Calculated properties

| compound | space group | system | theory | remark | result |
|---|---|---|---|---|---|
| Ag2Cu7 | C2/m | neutral Cu vacancy (next to 3 Ag and 9 Cu), 27-atom cell | DFT (r2SCAN) | - | density of electronic states g(E) within roughly 0.4 eV on either side of the Fermi level 0.288 states/eV per atom |
| B20 nickel monosilicide | - | In atom occupying a Si lattice site (In<sub>Si</sub>), sublattice concentration 1/16 | r²SCAN+rVV10 | doubtful: the average over energy may be far from the value at the Fermi level itself, and can even change the other way | density of electronic states g(E) within roughly 0.4 eV on either side of the Fermi level 0.314 states/eV per atom |
| Ta<sub>2</sub>Co<sub>3</sub>Ni<sub>3</sub>Al<sub>4</sub> | I4/mmm | - | DFT (r2SCAN) | - | density of electronic states g(E) within roughly 0.4 eV on either side of the Fermi level 0.644 states/eV per atom; ΔE<sub>mix</sub> vs. P4/mmm TaCo<sub>3</sub>Al<sub>2</sub> and P4/mmm TaNi<sub>3</sub>Al<sub>2</sub> 13.81 meV per atom |
| Cu<sub>4</sub>Sn<sub>3</sub>Bi | Pmm2 | Sb atom occupying a Sn lattice site (Sb<sub>Sn</sub>) (site 3 of 3), 8.33% Sb substitution | BEEF-vdW | - | density of electronic states g(E) within roughly 0.4 eV on either side of the Fermi level 0.382 states/eV per atom |
| TiCu2Al | Fm-3m | Sb substituting for Cu, 1 in 16 | hybrid DFT (HSE06) | - | density of electronic states g(E) within roughly 0.4 eV on either side of the Fermi level 0.338 states/eV per atom |
| WTi<sub>3</sub>O<sub>8</sub> | Immm | neutral O vacancy (V<sub>O</sub>) (site 1 of 3), 36-atom supercell | DFT (PBEsol) | - | density of electronic states g(E) within roughly 0.4 eV on either side of the Fermi level 0.456 states/eV per atom; net spin magnetic moment per cell 0.000 μ_B; largest single-site spin moment (m<sub>max</sub>) 0.000 μ_B |
| Al<sub>3</sub>N<sub>2</sub>As | P3m1 | neutral Li interstitial defect (Li<sub>i</sub>), 36-atom supercell | mBEEF | - | density of electronic states g(E) within roughly 0.4 eV on either side of the Fermi level 0.097 states/eV per atom |
| Sc<sub>4</sub>Ge<sub>2</sub>N | I4/mmm | C atom occupying a N lattice site (C<sub>N</sub>), sublattice concentration 1/5 | r²SCAN+SOC | - | density of electronic states g(E) within roughly 0.4 eV on either side of the Fermi level 0.607 states/eV per atom |
| W<sub>3</sub>Ir | Pm-3n | - | DFT (PBEsol) | - | density of electronic states g(E) within roughly 0.4 eV on either side of the Fermi level 0.965 states/eV per atom; Hill shear modulus 145.4 GPa; Hill Young's modulus E<sub>H</sub> 381.5 GPa; single-crystal elastic constant C11 648.6 GPa; single-crystal elastic constant C12 183.5 GPa; single-crystal elastic constant C44 105.1 GPa |
| Ba<sub>3</sub>TaSn<sub>2</sub>O<sub>9</sub> | P4/mmm | N atom occupying an O lattice site (N<sub>O</sub>) (site 4 of 4), sublattice concentration 1/18 | rMS-RPBEl | - | density of electronic states g(E) within roughly 0.4 eV on either side of the Fermi level 0.044 states/eV per atom |
| Mo<sub>2</sub>CrRuN<sub>4</sub> | P-3m1 | C atom occupying a N lattice site (C<sub>N</sub>) (next to 3 Mo and 3 Ru), sublattice concentration 1/16 | HISS | - | density of electronic states g(E) within roughly 0.4 eV on either side of the Fermi level 0.162 states/eV per atom; spin polarization ratio near the Fermi energy 9.26 %; net spin magnetic moment per cell 16.55 μ_B; largest single-site spin moment (m<sub>max</sub>) 3.125 μ_B |
| Pt5S2Se3Te5 | P3m1 | Bi substituting for Te (site 4 of 5), 1 in 15 | optB88-vdW | - | density of electronic states g(E) within roughly 0.4 eV on either side of the Fermi level 0.333 states/eV per atom |